DFT results

compound & space group & case & theory & remark & result \\
\hline
Co35Al65 in amorphous form & - & liquid-quenched, without atomic vibrations & PBEsol + Kubo-Greenwood & the same calculation in r2SCAN missed its lab check on glasses; a learned potential made the glass & electrical resistivity in the T → 0 limit 199 μΩ-cm \\
cubic Ir & Fm-3m & P randomly substituted for Ir, 5.8 defects per 100 lattice sites, static lattice, directionally averaged & PBEsol + Kubo-Greenwood & not checked against measurements; spin-orbit coupling, which is left out, would probably raise it & ρ_res 30.0 μΩ-cm; residual resistivity per unit defect concentration 5.2 μΩ cm per % of sites \\
cubic CoSi2 & Fm-3m & P randomly substituted for Si, 4% of Si sites, equivalent to 2.9 per 100 total lattice sites, no thermal vibrations, isotropic average & PBEsol + Kubo-Greenwood & not checked against measurements; the extrapolation to zero broadening is over 20% unsure; may be somewhat high, as the method gives the perfect crystal a resistivity too & ρ_res 2.5 μΩ-cm; residual resistivity per unit defect concentration 0.86 μΩ cm per % of sites \\
tetragonal Al3Nb & I4/mmm & Nb randomly substituted for Al, DO22 structure, 3.1 defects/100 lattice sites = 4% of Al positions, stationary atoms, avg. over all directions & PBEsol + Kubo-Greenwood & not checked against measurements; over 15% unsure, as the sampled cells differ; the true value may be far higher, owing to localization; the host has few or slow carriers, so it may be off severalfold & ρ_res 396 μΩ-cm; residual resistivity per unit defect concentration 130 μΩ cm per % of sites \\
TiSi2 & Fddd & randomly placed C atoms on Si sites, 6.2 per 100 lattice sites, or 9% of the Si sites, atoms at rest, averaged over directions & r2SCAN + Kubo-Greenwood on PBEsol geometries & not checked against measurements & ρ_res 60.5 μΩ-cm; residual resistivity per unit defect concentration 9.8 μΩ cm per % of sites \\
orthorhombic HfSi & Pnma & atomic site-swapping disorder, direction-averaged, atomic motion neglected, long-range order 0.75, ordered limit 1, random limit 0 & r2SCAN + Kubo-Greenwood on PBEsol geometries & not checked against measurements; spin-orbit coupling, which is left out, would probably raise it; the lattice partly rebuilt itself on relaxing; a cell changed shape, which a film might not allow & ρ_res 182 μΩ-cm \\
LiAl & Fd-3m & randomly placed Li atoms on Al sites, 6.2 per 100 lattice sites, or 12% of the Al sites, atoms at rest, averaged over directions & PBEsol + Kubo-Greenwood & not checked against measurements; over 15% unsure, as the sampled cells differ & ρ_res 67.2 μΩ-cm; residual resistivity per unit defect concentration 11 μΩ cm per % of sites \\
cubic Ta & Im-3m & randomly located nitrogen interstitial defects (N_i), 3.0 defects per 100 lattice sites, static lattice, directionally averaged & r2SCAN + Kubo-Greenwood on PBEsol geometries & not checked against measurements & ρ_res 14.1 μΩ-cm; residual resistivity per unit defect concentration 4.7 μΩ cm per % of sites \\
trigonal NTa2 & P-3m1 & C randomly substituted for N, 18% of N sites, equivalent to 6.1 per 100 total lattice sites, no thermal vibrations, isotropic average & r2SCAN + Kubo-Greenwood on PBEsol geometries & not checked against measurements; the extrapolation to zero broadening is over 20% unsure; may be somewhat high, as the method gives the perfect crystal a resistivity too & ρ_res 3.8 μΩ-cm; residual resistivity per unit defect concentration 0.63 μΩ cm per % of sites \\
cubic AlNi & Pm-3m & randomly located carbon interstitial defects (C_i), 2.8 for every 100 lattice sites, starting position chosen with an ML potential, no atomic motion, mean over directions & r2SCAN + Kubo-Greenwood on PBEsol geometries & not checked against measurements; the interstitials may not be on their most stable site; another site could change it twofold or more; many interstitials left their starting site & ρ_res 39.1 μΩ-cm; residual resistivity per unit defect concentration 14 μΩ cm per % of sites \\
tetragonal Si2W & I4/mmm & randomly distributed Si vacancies, 5% of Si sites, equivalent to 3.2 per 100 total lattice sites, no thermal vibrations, isotropic average & r2SCAN + Kubo-Greenwood on PBEsol geometries & not checked against measurements; the host has few or slow carriers, so it may be off severalfold & ρ_res 103 μΩ-cm; residual resistivity per unit defect concentration 32 μΩ cm per % of sites \\
CuAl2 & I4/mcm & randomly placed interstitial O atoms, 6.2 per 100 lattice sites, atoms at rest, averaged over directions & LDA + Kubo-Greenwood on PBEsol geometries & not checked against measurements & ρ_res 39.5 μΩ-cm; residual resistivity per unit defect concentration 6.4 μΩ cm per % of sites \\
hexagonal Ru & P63/mmc & P randomly substituted for Ru, 12.0 defects per 100 lattice sites, static lattice, directionally averaged & r2SCAN + Kubo-Greenwood on PBEsol geometries & not checked against measurements & ρ_res 82.7 μΩ-cm; residual resistivity per unit defect concentration 6.9 μΩ cm per % of sites \\
cubic NZr & Fm-3m & Si randomly substituted for Zr, 6% of Zr sites, equivalent to 2.9 per 100 total lattice sites, no thermal vibrations, isotropic average & LDA + Kubo-Greenwood on PBEsol geometries & not checked against measurements & ρ_res 30.1 μΩ-cm; residual resistivity per unit defect concentration 10 μΩ cm per % of sites \\
MoSi2 & I4/mmm & antisite disorder, long-range order parameter 0.90, where 1 is ordered and 0 random, atoms at rest, averaged over directions & r2SCAN + Kubo-Greenwood on PBEsol geometries & not checked against measurements; the true value may be far higher, owing to localization; the host has few or slow carriers, so it may be off severalfold; run without spin, though such a defect may be magnetic & ρ_res 475 μΩ-cm \\
cubic AlIr & Pm-3m & atomic site-swapping disorder, direction-averaged, atomic motion neglected, long-range order 0.91, ordered limit 1, random limit 0 & r2SCAN + Kubo-Greenwood on PBEsol geometries & not checked against measurements; over 15% unsure, as the sampled cells differ; spin-orbit coupling, which is left out, would probably raise it; a cell changed shape, which a film might not allow & ρ_res 191 μΩ-cm \\
tetragonal Al3Os2 & I4/mmm & atomic site-swapping disorder, long-range order parameter 0.75, where 1 is ordered and 0 random, begun with parallel moments, atoms at rest, averaged over directions, two spin channels in parallel & PBEsol + Kubo-Greenwood & not checked against measurements; spin mixing could raise it; the true value may be far higher, owing to localization; spin-orbit coupling, which is left out, would probably raise it & ρ_res 350 μΩ-cm \\
orthorhombic Al3Ni & Pnma & Al randomly substituted for Ni, 25% of Ni sites, equivalent to 6.2 per 100 total lattice sites, no thermal vibrations, isotropic average & PBEsol + Kubo-Greenwood & not checked against measurements; many defects may have changed form on relaxing; a cell changed shape, which a film might not allow & ρ_res 43.3 μΩ-cm; residual resistivity per unit defect concentration 6.9 μΩ cm per % of sites \\
hexagonal NbSi2 & P6222 & atomic site-swapping disorder, direction-averaged, atomic motion neglected, long-range order 0.76, ordered limit 1, random limit 0 & PBEsol + Kubo-Greenwood & not checked against measurements & ρ_res 202 μΩ-cm \\
hexagonal NTa & P-6m2 & Al randomly substituted for Ta, 24% of Ta sites, equivalent to 11.8 per 100 total lattice sites, no thermal vibrations, isotropic average & PBEsol + Kubo-Greenwood & not checked against measurements; unreliable and perhaps mostly an artifact, as the method gives even the perfect crystal a sizable resistivity; the host has few or slow carriers, so it may be off severalfold & ρ_res 397 μΩ-cm; residual resistivity per unit defect concentration 34 μΩ cm per % of sites \\
AuAl in amorphous form & - & liquid-quenched, without atomic vibrations & PBEsol + Kubo-Greenwood & the same calculation in r2SCAN missed its lab check on glasses; a learned potential made the glass & electrical resistivity in the T → 0 limit 85.8 μΩ-cm \\
orthorhombic NiSi & Pnma & Si randomly substituted for Ni, 12% of Ni sites, equivalent to 6.2 per 100 total lattice sites, no thermal vibrations, isotropic average & r2SCAN + Kubo-Greenwood on PBEsol geometries & not checked against measurements; a cell changed shape, which a film might not allow & ρ_res 83.7 μΩ-cm; residual resistivity per unit defect concentration 13 μΩ cm per % of sites \\
TiN & Fm-3m & randomly placed Cl atoms on N sites, 2.9 per 100 lattice sites, or 6% of the N sites, atoms at rest, averaged over directions & LDA + Kubo-Greenwood on PBEsol geometries & not checked against measurements & ρ_res 30.4 μΩ-cm; residual resistivity per unit defect concentration 11 μΩ cm per % of sites \\
CoSi & P213 & randomly placed interstitial N atoms, 12.0 per 100 lattice sites, atoms at rest, averaged over directions & r2SCAN + Kubo-Greenwood on PBEsol geometries & not checked against measurements; unreliable and perhaps mostly an artifact, as the method gives even the perfect crystal a sizable resistivity; the host has few or slow carriers, so it may be off severalfold; run without spin, though such a defect may be magnetic; not fully relaxed & ρ_res 374 μΩ-cm; residual resistivity per unit defect concentration 31 μΩ cm per % of sites \\
cubic Cu & Fm-3m & randomly located hydrogen interstitial defects (H_i), 5.8 defects per 100 lattice sites, static lattice, directionally averaged & LDA + Kubo-Greenwood on PBEsol geometries & not checked against measurements & ρ_res 6.6 μΩ-cm; residual resistivity per unit defect concentration 1.1 μΩ cm per % of sites \\
RhAl & Pm-3m & randomly placed interstitial N atoms, 11.8 per 100 lattice sites, atoms at rest, averaged over directions & r2SCAN + Kubo-Greenwood on PBEsol geometries & not checked against measurements; a cell changed shape, which a film might not allow; not fully relaxed & ρ_res 203 μΩ-cm; residual resistivity per unit defect concentration 17 μΩ cm per % of sites \\
cubic AlPd & P213 & atomic site-swapping disorder, direction-averaged, atomic motion neglected, long-range order 0.75, ordered limit 1, random limit 0 & PBEsol + Kubo-Greenwood & not checked against measurements & ρ_res 89.1 μΩ-cm \\
cubic NiSi2 & Fm-3m & Ge randomly substituted for Si, 4% of Si sites, equivalent to 2.9 per 100 total lattice sites, no thermal vibrations, isotropic average & LDA + Kubo-Greenwood on PBEsol geometries & not checked against measurements; the extrapolation to zero broadening is over 20% unsure; may be somewhat high, as the method gives the perfect crystal a resistivity too & ρ_res 4.6 μΩ-cm; residual resistivity per unit defect concentration 1.6 μΩ cm per % of sites \\
FeSi2 & P4/mmm & randomly placed Fe atoms on Si sites, 6.2 per 100 lattice sites, or 9% of the Si sites, begun with parallel moments, atoms at rest, averaged over directions, two spin channels in parallel & r2SCAN + Kubo-Greenwood on PBEsol geometries & not checked against measurements; spin mixing could raise it; the true value may be far higher, owing to localization; the host has few or slow carriers, so it may be off severalfold; functionals differ widely on it; this functional tends to overestimate metals' moments & ρ_res 228 μΩ-cm; residual resistivity per unit defect concentration 36 μΩ cm per % of sites \\
hexagonal Si2Ta & P6222 & randomly located oxygen interstitial defects (O_i), 12.2 defects per 100 lattice sites, static lattice, directionally averaged & PBEsol + Kubo-Greenwood & not checked against measurements; the interstitials may not be on their most stable site; another site could change it twofold or more & ρ_res 257 μΩ-cm; residual resistivity per unit defect concentration 21 μΩ cm per % of sites \\
tetragonal Pt2Si & I4/mmm & randomly distributed Pt vacancies, 9% of Pt sites, equivalent to 6.1 per 100 total lattice sites, no thermal vibrations, isotropic average & PBEsol + Kubo-Greenwood & not checked against measurements; spin-orbit coupling, which is left out, would probably raise it; even the perfect host changes shape in PBEsol, so it may not keep this structure & ρ_res 47.7 μΩ-cm; residual resistivity per unit defect concentration 7.9 μΩ cm per % of sites \\
ScAl & Pm-3m & randomly placed Al atoms on Sc sites, 6.1 per 100 lattice sites, or 12% of the Sc sites, atoms at rest, averaged over directions & PBEsol + Kubo-Greenwood & not checked against measurements; many defects may have changed form on relaxing; a cell changed shape, which a film might not allow & ρ_res 117 μΩ-cm; residual resistivity per unit defect concentration 19 μΩ cm per % of sites \\